When an O atom (bonded to 3 In; 2.57 Å from the defect) at interstitial H (charge -1; as H on metal; nearest metals In at 1.9 Å, In at 1.9 Å, In at 2.3 Å, In at 3.0 Å and Zn at 3.6 Å) in indium zinc oxide (amorphous, 5 In per 1 Zn) is calculated with HSE06 on r2SCAN geometries (remark: such values missed their lab check; a learned potential made the glass; usually not the lowest form at this charge), the ¹⁷O quadrupole coupling C_Q (eQV_zz/h) is 4.74 MHz.
When Sn on La's site in hexagonal La2O3 (P-3m1) (charge 0, spin 1/2, about C3v symmetry) is calculated with r2SCAN on HSE06 geometries (remark: this charge is never the stable one), the integrated spin density summed over all La sites is 0.05 electrons, the integrated spin density summed over all O sites is 0.52 electrons and the integrated spin density summed over all Sn sites is 0.43 electrons.
We ran r2SCAN on non-polar orthorhombic HfO2 (space group Pbcn) co-doped with 6.25 cat.% La and 6.25 cat.% V (no applied stress, one SQS realization with cell contents Hf28La2V2O64) (remark: not checked against measurements) and found that its energy relative to the polar orthorhombic Pca2_1 phase is -5.6 meV per formula unit.
We ran r2SCAN on a Ga atom (bonded to 5 O at 1.84 to 2.06 Å) in a-In–Ga–Zn–O with cation ratio In:Ga:Zn = 2:3:1 (no defects, quench #6) (remark: such values missed their lab check; a learned potential made the glass) and found that its ⁷¹Ga C_Q is -17.6 MHz and its quadrupolar asymmetry is 0.49.
When gaseous AlCl2(NH3) (name: amminedichloroaluminium) is calculated with binary-encounter-Bethe (BEB) theory on G0W0 levels//ωB97X-D3(BJ) (remark: this method missed its lab check), the peak total electron-impact ionisation cross-section is 13.7 Å².
We ran B3LYP-D4/C-PCM with no outer waters on [Co(SO4)(OH)(H2O)4] dissolved in water (octahedral, singlet, ligand bound by 1 sulfuryl O; ligand, in any protonation state: sulfate) and found that its Co–sulfuryl O bond length is 1.904 Å, its Co–OOH distance is 1.842 Å, its shortest bond distance between cobalt and an aqua ligand is 1.925 Å and its longest Co–OH2 bond length is 1.981 Å.
We ran r2SCAN ΔSCF on a Ga atom (neighbours O at 1.94, 1.95, 2.06 and 2.12 Å; H at 1.53 Å; nearest metal Ga at 3.06 Å; 1.53 Å from the defect) at an O vacancy holding two H (charge 0; as two H on metals; the missing O was bonded to 3 Ga; nearest metals Ga at 1.9 Å, Ga at 2.1 Å, Ga at 2.6 Å, Ga at 3.0 Å and Ga at 3.4 Å) in amorphous Ga-Zn oxide (Ga:Zn = 5:1) (remark: not checked against measurements; a learned potential made the glass) and found that its Ga 2p XPS binding energy shift vs. the mean over Ga atoms in the defect-free film is -0.49 eV.
When a surface In atom (bonded to 3 P, and to F of the adsorbate; 0.3 Å below the adsorbate-free surface's top heavy atom) beside reacted ClF3 (split into Cl (on In and P), 2 × F (on In) and F (on P)) on pristine InP(110) (coverage 0.68 × 10¹⁴ cm⁻²) is calculated with r2SCAN+rVV10 (remark: other products may be lower), the minimum In–P bond length is 2.51 Å, the maximum In–P bond length is 2.63 Å and the In–F bond length to the adsorbate is 2.14 Å.
When the reaction OMe* → H2C=O* + H* (ligand's decomposition on a metal; following MeOH → OMe* + H) on clean Ir(111) (in-plane supercell area 1.02 nm²) is calculated with r2SCAN+rVV10 (remark: not checked against measurements), the energy change of the reaction is 0.05 eV and the reaction energy for forming the product at the most favorable site found is -0.32 eV.
We ran HSE06 on H_i in a-In-Ti-O (In:Ti = 5:1) (Δμ = 0 relative to ½H2, EF = CBM, sample 5 with 155 atoms) (remark: a learned potential made the glass; not checked against measurements) and found that its formation energy E^f[X^q] of the lowest-energy site, q = +1 is -1.03 eV, its defect formation energy at the lowest-energy site (q = -1, only the hydride counted for q = -1) is 0.81 eV and its most-stable-site formation energy (charge -1, OH plus two adjacent trapped electrons) is 0.08 eV.
We ran r2SCAN+rVV10//rev-vdW-DF2 on the surface reaction AlI3* → AlI2* + I* on NiAl (110), Al/Ni-terminated, carrying 3.7 Cp per nm² beforehand (slab cell with a surface area of 1.64 nm²) (remark: the same calculation in rev-vdW-DF2 missed its lab check on clean surfaces' barriers; an adsorbed state may be short-lived; it may split as it lands; the barrier may be too high, as the path starts above the reactants' lowest state; the saddle has no imaginary mode on a rigid slab) and found that its activation energy from the adsorbed reactant is 1.63 eV.
We ran optB86b-vdW on r2SCAN geometries on vacancy-mediated Ge diffusion in MoC (P-6m2) (substitutional on the C site, paired with V_C) (remark: not checked against measurements) and found that its impurity–vacancy binding energy (positive if attractive) is 0.21 eV.